First-principles data

Task: estimate the PBEsol+SOC result for CTaW₂ in R-3m (remark: doubtful: it includes the strain energy of another functional's geometry).
Answer: formation energy 0.00 eV/atom